Calculated properties

crystal & space group & theory & result \\
\hline
PtSr2Ge3 & Pmm2, orthorhombic & r2SCAN & interband imaginary permittivity ε″ at 0.5 eV 20; interband imaginary permittivity ε″ at 0.75 eV 20; interband imaginary permittivity ε″ at 1 eV 18; interband imaginary permittivity ε″ at 1.25 eV 15; interband imaginary permittivity ε″ at 1.5 eV 15; interband imaginary permittivity ε″ at 2 eV 17 \\
Ir4MgLa & F-43m, cubic & r2SCAN & interband imaginary permittivity ε″ at 3 eV 7.7; interband imaginary permittivity ε″ at 5 eV 9.2 \\
Hf4SiC2S & P-6m2, hexagonal & r2SCAN & interband imaginary permittivity ε″ at 0.5 eV 43; interband imaginary permittivity ε″ at 0.75 eV 26; interband imaginary permittivity ε″ at 1 eV 26; interband imaginary permittivity ε″ at 1.25 eV 26; interband imaginary permittivity ε″ at 1.5 eV 26; interband imaginary permittivity ε″ at 2 eV 19 \\
AlCuLuLi & F-43m, cubic & r2SCAN & interband imaginary permittivity ε″ at 3 eV 15; interband imaginary permittivity ε″ at 5 eV 9.6 \\
InBaGe & P63/mmc, hexagonal & r2SCAN & interband imaginary permittivity ε″ at 3 eV 12; interband imaginary permittivity ε″ at 5 eV 6.8 \\
Zn5Cu5Y2 & Pmmm, orthorhombic & r2SCAN & interband imaginary permittivity ε″ at 0.5 eV 110; interband imaginary permittivity ε″ at 0.75 eV 51; interband imaginary permittivity ε″ at 1 eV 23; interband imaginary permittivity ε″ at 1.25 eV 19; interband imaginary permittivity ε″ at 1.5 eV 15; interband imaginary permittivity ε″ at 2 eV 7.2 \\
Nb3TiC2As2 & P3m1, trigonal & r2SCAN & interband imaginary permittivity ε″ at 0.5 eV 34; interband imaginary permittivity ε″ at 0.75 eV 28; interband imaginary permittivity ε″ at 1 eV 34; interband imaginary permittivity ε″ at 1.25 eV 33; interband imaginary permittivity ε″ at 1.5 eV 30; interband imaginary permittivity ε″ at 2 eV 21 \\
AlPd5Te & P4/mmm, tetragonal & r2SCAN & interband imaginary permittivity ε″ at 0.5 eV 61; interband imaginary permittivity ε″ at 0.75 eV 41; interband imaginary permittivity ε″ at 1 eV 44; interband imaginary permittivity ε″ at 1.25 eV 42; interband imaginary permittivity ε″ at 1.5 eV 48; interband imaginary permittivity ε″ at 2 eV 23 \\
CdPd3H & Pm-3m, cubic & r2SCAN & interband imaginary permittivity ε″ at 0.5 eV 13; interband imaginary permittivity ε″ at 0.75 eV 20; interband imaginary permittivity ε″ at 1 eV 21; interband imaginary permittivity ε″ at 1.25 eV 18; interband imaginary permittivity ε″ at 1.5 eV 20; interband imaginary permittivity ε″ at 2 eV 17 \\
Al2MoTi2 & C2/m, monoclinic & r2SCAN & interband imaginary permittivity ε″ at 0.5 eV 60; interband imaginary permittivity ε″ at 0.75 eV 63; interband imaginary permittivity ε″ at 1 eV 53; interband imaginary permittivity ε″ at 1.25 eV 39; interband imaginary permittivity ε″ at 1.5 eV 32; interband imaginary permittivity ε″ at 2 eV 26 \\
PdAgGa3 & C2/m & r2SCAN & interband imaginary permittivity ε″ at 0.5 eV 82; interband imaginary permittivity ε″ at 0.75 eV 61; interband imaginary permittivity ε″ at 1 eV 49; interband imaginary permittivity ε″ at 1.25 eV 41; interband imaginary permittivity ε″ at 1.5 eV 35; interband imaginary permittivity ε″ at 2 eV 24 \\
BiAu2Mg & P4/mmm, tetragonal & r2SCAN & interband imaginary permittivity ε″ at 3 eV 15; interband imaginary permittivity ε″ at 5 eV 4.3 \\
Sr2Ba & R-3m, rhombohedral & r2SCAN & interband imaginary permittivity ε″ at 0.5 eV 42; interband imaginary permittivity ε″ at 0.75 eV 27; interband imaginary permittivity ε″ at 1 eV 18; interband imaginary permittivity ε″ at 1.25 eV 15; interband imaginary permittivity ε″ at 1.5 eV 15; interband imaginary permittivity ε″ at 2 eV 8.7 \\
CuNi2Mg3 & Cmmm, orthorhombic & r2SCAN & interband imaginary permittivity ε″ at 0.5 eV 69; interband imaginary permittivity ε″ at 0.75 eV 27; interband imaginary permittivity ε″ at 1 eV 19; interband imaginary permittivity ε″ at 1.25 eV 15; interband imaginary permittivity ε″ at 1.5 eV 14; interband imaginary permittivity ε″ at 2 eV 15 \\
Y8Ge3PS4 & R-3m, rhombohedral & r2SCAN & interband imaginary permittivity ε″ at 3 eV 8.1; interband imaginary permittivity ε″ at 5 eV 7.0 \\
AuSc3C & Pm-3m, cubic & r2SCAN & interband imaginary permittivity ε″ at 3 eV 12; interband imaginary permittivity ε″ at 5 eV 9.6 \\
PtRh5Fe4 & P4/mmm, tetragonal & r2SCAN & interband imaginary permittivity ε″ at 3 eV 22; interband imaginary permittivity ε″ at 5 eV 6.3 \\
ScCo5 & F-43m & r2SCAN & interband imaginary permittivity ε″ at 0.5 eV 41; interband imaginary permittivity ε″ at 0.75 eV 64; interband imaginary permittivity ε″ at 1 eV 66; interband imaginary permittivity ε″ at 1.25 eV 40; interband imaginary permittivity ε″ at 1.5 eV 40; interband imaginary permittivity ε″ at 2 eV 24 \\
Sn4AgCu3Ca2 & P-4m2, tetragonal & r2SCAN & interband imaginary permittivity ε″ at 0.5 eV 51; interband imaginary permittivity ε″ at 0.75 eV 31; interband imaginary permittivity ε″ at 1 eV 18; interband imaginary permittivity ε″ at 1.25 eV 24; interband imaginary permittivity ε″ at 1.5 eV 18; interband imaginary permittivity ε″ at 2 eV 7.6 \\
CuTa4Si & I422, tetragonal & r2SCAN & interband imaginary permittivity ε″ at 3 eV 18; interband imaginary permittivity ε″ at 5 eV 8.9 \\
Ga3La2Si & Pmm2, orthorhombic & r2SCAN & interband imaginary permittivity ε″ at 3 eV 17; interband imaginary permittivity ε″ at 5 eV 8.8 \\
Ti2ReB2 & P4/mbm & r2SCAN & interband imaginary permittivity ε″ at 0.5 eV 41; interband imaginary permittivity ε″ at 0.75 eV 29; interband imaginary permittivity ε″ at 1 eV 24; interband imaginary permittivity ε″ at 1.25 eV 28; interband imaginary permittivity ε″ at 1.5 eV 25; interband imaginary permittivity ε″ at 2 eV 20 \\
Cu2CoZr3 & Cmmm, orthorhombic & r2SCAN & interband imaginary permittivity ε″ at 0.5 eV 50; interband imaginary permittivity ε″ at 0.75 eV 44; interband imaginary permittivity ε″ at 1 eV 34; interband imaginary permittivity ε″ at 1.25 eV 23; interband imaginary permittivity ε″ at 1.5 eV 19; interband imaginary permittivity ε″ at 2 eV 14 \\
TiFeSb & F-43m & r2SCAN & interband imaginary permittivity ε″ at 3 eV 18; interband imaginary permittivity ε″ at 5 eV 8.0 \\
PtV2C & R-3m, rhombohedral & r2SCAN & interband imaginary permittivity ε″ at 0.5 eV 63; interband imaginary permittivity ε″ at 0.75 eV 45; interband imaginary permittivity ε″ at 1 eV 43; interband imaginary permittivity ε″ at 1.25 eV 37; interband imaginary permittivity ε″ at 1.5 eV 29; interband imaginary permittivity ε″ at 2 eV 28 \\
Sn4Na3Cl12 & Im-3, cubic & r2SCAN+rVV10 & interband imaginary permittivity ε″ at 0.5 eV 0.26; interband imaginary permittivity ε″ at 0.75 eV 0.16; interband imaginary permittivity ε″ at 1 eV 0.09; interband imaginary permittivity ε″ at 1.25 eV 0.06; interband imaginary permittivity ε″ at 1.5 eV 0.03; interband imaginary permittivity ε″ at 2 eV 0.00 \\
Bi2Pd8Se & Immm, orthorhombic & r2SCAN & interband imaginary permittivity ε″ at 3 eV 12; interband imaginary permittivity ε″ at 5 eV 6.4 \\
SnPtBa2 & P21/m, monoclinic & r2SCAN & interband imaginary permittivity ε″ at 3 eV 10; interband imaginary permittivity ε″ at 5 eV 5.2 \\
ZrCaSb2 & R3m, rhombohedral & r2SCAN+rVV10 & interband imaginary permittivity ε″ at 3 eV 11; interband imaginary permittivity ε″ at 5 eV 9.1 \\
Ga4Nb2Y & I4/mmm, tetragonal & r2SCAN & interband imaginary permittivity ε″ at 3 eV 19; interband imaginary permittivity ε″ at 5 eV 12 \\
ZnPt6Mg & P4/mmm, tetragonal & r2SCAN & interband imaginary permittivity ε″ at 0.5 eV 55; interband imaginary permittivity ε″ at 0.75 eV 38; interband imaginary permittivity ε″ at 1 eV 38; interband imaginary permittivity ε″ at 1.25 eV 40; interband imaginary permittivity ε″ at 1.5 eV 31; interband imaginary permittivity ε″ at 2 eV 24 \\
Al2Zn15La2 & R-3m, rhombohedral & r2SCAN & interband imaginary permittivity ε″ at 3 eV 16; interband imaginary permittivity ε″ at 5 eV 5.9 \\